Computed values

1. O on N's site in a stack of monoclinic HfO2(010) between TiN(001) electrodes with 3.7 more O per nm², 4.2 Å inside the electrode from interface 1, at a site bonded to 6 Ti, 9.4×10¹³ per cm²: LAK (remark: one site in one model; not checked against measurements) defect formation energy for electrons exchanged with the electrode Fermi level, with respect to O2 and N2 molecules -1.65 eV
2. N occupying a lattice O site in a metal/oxide/metal stack of monoclinic HfO2(010) with Mo(110) contacts and a surplus of 5.6 O atoms per nm², 9.9 Å from the electrode's outer plane at interface 1, in the monoclinic HfO2, at a site bonded to 3 Hf, 9.4×10¹³ per cm²: DFT (r2SCAN) (remark: one site in one model; not checked against measurements) defect formation energy for electrons exchanged with the electrode Fermi level, with respect to N2 and O2 molecules 3.69 eV
3. Al-for-Zr substitution in a monoclinic ZrO2(010) stack with TiN(001) electrodes on both sides and 5.5 extra O per nm², 10.8 Å from the electrode's outer plane at interface 1, in the monoclinic ZrO2, at a site bonded to 7 O, 9.2×10¹³ per cm²: hybrid DFT (HSE06) (remark: one site in one model; a hybrid's energy for a metal is a doubtful reference; not checked against measurements) E_f(EF = electrode Fermi level) vs. fcc Al and hcp Zr 2.79 eV
4. substitutional N on the O site in the Pt(111)/m-HfO2(010)/Pt(111) metal–insulator–metal stack, 9.7 Å from the electrode's outer plane at interface 1, in the monoclinic HfO2, at a site bonded to 3 Hf, 9.4×10¹³ per cm²: LAK (remark: one site in one model; includes a false magnetism of the electrode; not checked against measurements) defect formation energy for electrons exchanged with the electrode Fermi level, with respect to N2 and O2 molecules 4.74 eV
5. H_i in an a-SiO2 stack between TiN(001) electrodes with 1.7 O/nm² in excess, 3.2 Å inside the electrode from interface 1, 8.6×10¹³ per cm²: hybrid DFT (HSE06) (remark: one site in one model; not checked against measurements) formation energy at the Fermi energy of the electrode, using the H2 molecule as the chemical potential reference 2.32 eV
6. O interstitial in a TaN(001)/amorphous HfO2/TaN(001) stack, 1.9 Å from the electrode's outer plane at interface 2, 8.0×10¹³ per cm²: DFT (r2SCAN) (remark: one site in one model; includes a wider rearrangement of the stack; not checked against measurements) formation energy at the Fermi energy of the electrode, using the O2 molecule as the chemical potential reference -4.21 eV
7. Ti on Hf's site in a stack of monoclinic HfO2(001) between Ti3AlC(001) electrodes, 3.0 Å from the electrode's outer plane at interface 1, at a site bonded to 6 O, 7.5×10¹³ per cm²: hybrid DFT (HSE06) (remark: one site in one model; includes a false magnetism of the electrode; far spins add noise; a hybrid's energy for a metal is a doubtful reference; not checked against measurements) formation energy at the electrode's Fermi level (against hcp Ti and hcp Hf) 0.44 eV
8. N-for-O substitution in the Ru(0001)/a-SiO2/Ru(0001) stack (excess O: 1.1 nm⁻²), 1.2 Å from the electrode's outer plane at interface 1, at a site bonded to 1 Ru + 1 Si, 10.5×10¹³ per cm²: hybrid DFT (HSE06) (remark: one site in one model; the defect moves or rebonds away from this site; run without spin; not checked against measurements) defect formation energy for electrons exchanged with the electrode Fermi level, with respect to N2 and O2 molecules 1.97 eV